Simulation summary

freestanding HfO<sub>2</sub> membrane with (100) faces and 8 cation layers, derived from the tetragonal P42/nmc polymorph, 3.6 × 3.6 × 5.2 Å cell setting, -1.5% equibiaxial strain, adsorbate-free | one-shot HSE06 on r2SCAN+rVV10 orbitals and geometries (remark: not checked against measurements; the film left that phase as it relaxed, and what it became depends on the search; the k-mesh can miss a band edge) | ionisation energy (mean of both faces): 6.59 eV | electron affinity (mean of both faces): 1.28 eV | calculated band gap (counting any surface states): 5.3 eV
a free-standing (011) film of 8 cation layers cut from polar orthorhombic (Pca21) Hf0.5Zr0.5O2, polar axis c, Hf and Zr in alternate planes, at +1.5% biaxial strain, with 1 × (OH⁻ added on the positive face and H⁺ added on the negative face) per 39 Å² cell | HSE06 on r2SCAN+rVV10 geometries (remark: this method missed its lab check; sensitive to the arrangement of H; the k-mesh can miss a band edge) | ionisation energy (from the bulk band edge, polarization's positive face): 8.21 eV | ionisation energy (from the bulk band edge, polarization's negative face): 6.58 eV
slab model of the monoclinic ZrO<sub>2</sub> (100) surface (P21/c, free-standing, 6 cation layers), 2 H<sub>2</sub>O(ads) per side per cell, cell area 28 Å² | r2SCAN+rVV10 (remark: the same calculation in HSE06 missed its lab check; sensitive to the arrangement of H; the k-mesh can miss a band edge) | ionisation energy (from the bulk band edge, mean of both faces): 6.79 eV